First-principles data

methylated amorphous SiO2 (a model of SiOCH), with 2.8 Si-CH3 and 1.4 OH per nm², reaction C4H10O3P* + H2 → BuPO3H2 + H* at a full inhibitor layer of butylphosphonic acid (bound by BuPO3H2 + OH* → PC4H10O3* + H2O; 0.7 per nm²), 1.45 nm² cell by r2SCAN+rVV10 (remark: one patch of a glass that a learned potential made; the slab may have a lower form) -> H–O separation at the saddle point for the bond that forms 1.32 Å, H–Si separation at the saddle point for the bond that forms 1.75 Å, transition-state distance of the cleaved H-H bond 0.92 Å, O–Si separation at the saddle point for the bond that breaks 1.74 Å, lower bound on the magnitude of the imaginary vibrational frequency at the transition state 665 cm^-1, ZPE contribution to the energy of the transition state measured from the separated reactants 0.13 eV